According to HSE06 on r2SCAN geometries, an O atom (bonded to 2 In and 1 Ga; 3.22 Å from the defect) at interstitial H (charge +1; as a hydroxyl; nearest metals Ga at 2.5 Å, Ga at 2.5 Å, Zn at 2.6 Å, In at 2.9 Å and In at 3.2 Å) in low-density non-crystalline InGaZnO₄ (mass density 4.75 g/cm³) (remark: such values missed their lab check; a learned potential made the glass; the structure isn't a minimum in HSE06) has a nuclear quadrupole coupling constant C_Q of ¹⁷O of 5.47 MHz.